{"compound": "amorphous InGaZnO4 (a-InGaZnO4)", "system": "Ga atom (bonded to 4 O; 3.84 Å from the defect) at interstitial H (charge -1; as H on metal; nearest metals In at 1.8 Å, In at 2.0 Å, Ga at 3.0 Å, Ga at 3.0 Å and In at 3.1 Å)", "method": "r2SCAN meta-GGA", "remark": "such values missed their lab check; a learned potential made the glass; usually not the lowest form at this charge; includes a lasting rearrangement of the glass", "quadrupole coupling C_Q of ⁷¹Ga [MHz]": 8.4, "field-gradient asymmetry η": 0.78}